Calculated properties

Task: estimate the r2SCAN result for Ba2Bi2O7 (Imma).
Answer: calculated largest gap near E$_{F}$ 0.599 eV and calculated HOMO-LUMO gap 0.599 eV

Q: What does PBEsol give for a W-on-Pd substitution (WPd) in C11b Ti$_{2}$Pd (substituted fraction x = 1/9)?
A: The density of states within about 0.4 eV of the Fermi energy is 0.830 states/eV per atom.

Task: estimate the PBEsol result for Co4 Cu1 Ni2 Pt3 (Cm, #8).
Answer: theoretical density 13.78 g cm⁻³, avg. NN distance r$_{NN}$ 2.472 Å, unit cell dimension a 15.72 Å, lattice parameter b 2.630 Å, lattice parameter c 6.022 Å and interaxial angle β in the conventional cell 104.0 degrees

Task: estimate the r2SCAN+D3(BJ) result for a neutral vacancy on the S sublattice (VS) (site 3 of 5) in Hf2 Nb1 S10 Zr2 (P$\bar{3}$m1, #164) (45 atoms per supercell).
Answer: average nearest-neighbor outward relaxation at the defect site 0.307 Å and maximum atomic displacement in the host lattice 0.324 Å

Q: What does r2SCAN give for the (100) surface of alpha-WB (I41/amd) (7.8 Å film)?
A: The density of states within about 0.2 eV of the Fermi energy is 0.551 states/eV per atom.

Q: What does r2SCAN give for a tetragonal ZrAl$_{3}$(1 0 0) slab (4.0 Å thick layer)?
A: The E$_{vac}$ − E$_{F}$ is 3.92 eV.
In the lab, ZrAl3 (phase not stated) shows a work function of 3.31 eV (1400 K, approximate).

Task: estimate the HSE06 result for Ge2 Mg2 P1 Sb3 (C2, #5).
Answer: theoretical density 4.283 g cm⁻³, avg. NN distance r$_{NN}$ 2.511 Å, unit cell dimension a 13.13 Å, lattice parameter b 6.304 Å, lattice parameter c 6.184 Å and interaxial angle β in the conventional cell 116.7 degrees

Q: What does r2SCAN+rVV10 give for Cd substituting for Au (next to 4 Al, 1 Au and 5 Mn) in Mn2Au3Al (P4mm) (1 in 12) (remark: doubtful: it includes the strain energy of another functional's geometry)?
A: The substitutional energy is 1.18 eV.

Q: What does r2SCAN give for an Al1 Ir8(0 0 1) slab (I4/mmm, #139) (5.8 Å thick layer)?
A: The calculated energy gap is 0.00 eV.

Task: estimate the r2SCAN result for an As-on-Sb substitution (AsSb) in Ga4 P3 Sb1 (P1, #1) (substituted fraction x = 1/4).
Answer: unit cell dimension a 3.951 Å, lattice parameter b 6.845 Å, lattice parameter c 6.851 Å, ⟨d⟩ from the doped site to its 4 NNs 2.435 Å and atomic volume change ΔΩ/Ω$_{0}$ -1.570 %

Task: estimate the PET-OMAD-S (machine-learned potential) result for a Pb-on-Ag substitution (PbAg) in Ag2 Ti3 (I4/mmm, #139) (substituted fraction x = 1/18).
Answer: substitutional energy 0.23 eV

Task: estimate the HSE06 result for a Mo-on-Cr substitution (MoCr) (site 2 of 2) in C2 Cr3 (Cmcm, #63) (substituted fraction x = 1/18).
Answer: substitutional energy -0.73 eV